Computed values

rev-vdW-DF2 run on reaction Ru(C6H6)(chd)* → Ru(cyclo[CCHCHCHCHCH])(chd)* + H* on Ru(10-15) precovered with 5.9 CO per nm², 1.69 nm² cell, chd: 1,3-cyclohexadiene (remark: this method missed its lab check on clean surfaces' barriers) finished: E_TS(covered) − E_TS(clean), both relative to the gas phase = 0.46 eV
DFT-PBEsol run on polar Pca2₁ phase of Hf0.25Zr0.75O2 with 12.5 cat.% La and compensating vacancies on 3.12% of O sites, zero external stress, one Zr21Hf7La4O62 SQS supercell, one domain, index 1 for the long axis and 3 for the polar axis, pointing along P relative to fluorite (remark: not checked against measurements; the polar phase is strongly distorted) finished: elastic stiffness constant C11 = 290 GPa, elastic stiffness constant C22 = 365 GPa, elastic stiffness constant C33 = 353 GPa, elastic stiffness constant C23 = 133 GPa, elastic stiffness constant C13 = 100 GPa, elastic stiffness constant C12 = 120 GPa
DFT-r2SCAN run on amorphous Ga-Zn-O with Ga:Zn = 1:5, O atom (bonded to 1 Ga and 3 Zn; to 1 Ga and 2 Zn without the defect; 2.89 Å from the defect) at an O vacancy holding one H (charge +1; as H on metal; the missing O was bonded to 4 Zn; nearest metals Zn at 1.6 Å, Zn at 2.0 Å, Zn at 2.1 Å, Zn at 2.9 Å and Zn at 3.5 Å) (remark: such values missed their lab check; a learned potential made the glass) finished: ¹⁷O C_Q = 3.71 MHz, EFG asymmetry parameter η = 0.60
DFT-r2SCAN run on one additional N atom incorporated in an amorphous Ru37Ta37N26 matrix, in one cell, at the highest saddle of the easiest endless path, with nearby atoms Ta 2.00, Ru 2.08, Ru 2.08, Ta 2.32, Ta 2.35 Å away (remark: a learned potential made the glass) finished: Bader atomic charge q(N) = -1.30 e, approximate V̄_N per atom = 6.0 Å^3, displacement of the most displaced host atom (Ru) = 0.54 angstrom
r2SCAN on r2SCAN+rVV10 geometries run on γ-InSe (R3m) with 3.12 at.% of the Se sublattice occupied by Br (5.3×10^20 cm^-3), bulk layered crystal, charge-neutral dopants in a periodic supercell, site adjacent to 3 In (upper half of its layer in z), lattice of the undoped host from r2SCAN+rVV10, local symmetry 3m, spin-orbit omitted (remark: the same calculation in HSE06 missed its lab check; another form is close in energy, and other methods may prefer it; the sampled k-points may miss some valleys) finished: blue shift of the absorption edge of the undoped host at the same electron concentration in jellium = 0.875 eV, electron effective mass from the plasma frequency (undoped host in jellium, same n) = 0.344 m0, unscreened ω_p of the jellium-compensated pristine host at equal electron concentration = 1.46 eV
HSE06 ΔSCF on r2SCAN+rVV10 geometries run on hydroxylated α-Al2O3(0001), with 15.3 bridging OH per nm², surface O atom (bonded to H and 2 Al, and to B of the adsorbate; level with the adsorbate-free surface's top heavy atom) beside the adsorbed product of the step O-H* + O-BCl2* → (O)2BCl* + HCl (earlier: BCl3 binds at O-H and loses Cl as HCl), coverage 0.73 per nm² (remark: its lab check passed, but had no case like this; the product may have lower forms) finished: O 1s BE (vs. E_vac of the adsorbate-free surface, one-point calibration to experiment) = 537.00 eV, ΔE_B(O 1s) relative to the substrate line = 2.84 eV
RPBE//rev-vdW-DF2 run on the reaction CH3CNCH3* → CH3CNCH2* + H* on Co/Si-terminated CoSi2(110) finished: activation barrier relative to the adsorbed reactant = 1.31 eV
BEEF-vdW on rev-vdW-DF2 geometries run on bare RuAl(110), ordered monolayer of the thiol C4H10S (R-SH → RS* + ½ H2, R = butyl), 5.32 molecules per nm², 2 per cell (remark: not checked against measurements; r2SCAN+rVV10's magnetism here may be an artefact) finished: average reaction energy per adsorbate (uncoated surface and gas as reference, negative = favourable) = -1.80 eV, work function of the bare surface = 4.91 eV
DFT-PBEsol run on Si(111), with one OH on each top Si atom, band of the O-H stretch of hydrogen-bonded OH bonded to Si (one mode per cell) at the reacting site after the step O-H* + HfCl4 → O-HfCl3* + HCl, 1.2 nm² cell (remark: not checked against measurements; an idealized termination; the product may have lower forms; rough, from few k-points) finished: per-cell infrared absorption intensity summed over x and y in the surface plane = 1200 km/mol
DFT-r2SCAN run on aluminum antimonide (space group F-43m), cleavage on the (100) plane, cleavage between adjacent Al and Sb planes spaced 1.54 Å apart (remark: not checked against measurements) finished: theoretical cohesive strength for rigid-block separation = 20.7 GPa, critical opening δ_c at peak cohesive stress = 0.8 angstrom
PBEsol on HSE06 geometries run on monoclinic hafnia, Ba_Hf-Ba_Hf, charge -1, spin 1/2, about C1 symmetry, nucleus: Ba with 9 O at 2.35 to 3.32 Å, part of the defect, 2.57 Å from the atom with the most spin (remark: this charge is never the stable one) finished: C_Q(¹³⁷Ba) = -102 MHz, Voronoi spin population of the atom = -0.002 electrons
DFT-r2SCAN run on α-quartz silicon dioxide, Al_Si-As_Si, μ_tot(q = -1) = 1 μB, μ_tot(q = -2) = 0 μB (remark: one charge is never the lowest (negative U); the pair isn't bound at some charges; such energies were too low in their lab check) finished: classical (Franck-Condon) emission energy for radiative electron capture at charge -1 = 0.31 eV, vertical photoionization energy for electron emission from charge state -2 = 3.59 eV, vertical optical emission energy, defect to valence band, charge -2 before capture = 3.02 eV, Franck-Condon photoionization energy for hole release from charge -1 = 6.30 eV
PBEsol on HSE06 geometries run on 4H-SiC (space group P63mc), Mg on Si's site next to vanadium (V, which isn't a vacancy) on Si's site, 4H polytype, charge +1, spin 1, on the hexagonal site of Si and the quasi-cubic site of Si, about Cs symmetry, nucleus: C with 4 Si at 1.88 to 1.90 Å, 2.9 Å from the atom with the most spin, mean of 2 alike finished: isotropic ¹³C hyperfine coupling constant = 3.47 MHz, axial component b of the carbon-13 hyperfine tensor (A∥ = a + 2b) = 3.02 MHz, Voronoi spin population of the atom = 0.060 electrons
HSE06 ΔSCF on r2SCAN geometries run on amorphous In-Ga-O with In:Ga = 3:1, In atom (neighbours O at 2.09, 2.09, 2.18, 2.26, 2.28 and 2.32 Å; nearest metal Ga at 3.03 Å; 2.67 Å from the defect) at an O vacancy (charge +2; the missing O was bonded to 2 In and 2 Ga; nearest metals Ga at 2.0 Å, Ga at 2.1 Å, In at 2.6 Å, In at 2.7 Å and In at 3.6 Å) (remark: not checked against measurements; a learned potential made the glass; without the cell's charged background, about 0.2 eV higher per unit of positive charge) finished: indium 3d core-level binding energy minus its mean value in the film without defects = 0.15 eV
HSE06-D3(BJ)//r2SCAN+rVV10 run on bare monoclinic ZrO2(001) slab, etch step *ZrBr2 + HBr(g) → *ZrBr2-Br + H (on 1 O), where Br is shared with Zr (HBr splitting its H-Br bond; once the site has reacted with 2 HBr), A_cell = 1.07 nm² (remark: not checked against measurements; a barrierless path may exist; the molecule first splits at other atoms; the saddle may be that of another motion; the surface is metastable, as it has a lower form) finished: reaction barrier measured from the adsorbed initial state = 1.09 eV, E_TS (relative to separated reactants) = 0.55 eV, overall activation barrier ΔE‡ (largest uphill difference between any state and a subsequent one) = 1.09 eV
harmonic transition-state theory on r2SCAN+rVV10//rev-vdW-DF2 run on reaction Ni(iPr-amd)2* → Ni(iPr-amd)* + iPr-amd* on Al-terminated NiAl(100), iPr-amd: N,N'-diisopropylacetamidinate (remark: the same calculation in rev-vdW-DF2 missed its lab check on barriers; an adsorbed state has a lower form, perhaps behind a barrier; the path may rise further; only an estimate, as no saddle converged) finished: log₁₀ of the forward rate constant k_f (s⁻¹) at 200 °C = 8.9, log₁₀ of the forward rate constant k_f (s⁻¹) at 300 °C = 9.5, log₁₀ of the forward rate constant k_f (s⁻¹) at 400 °C = 9.9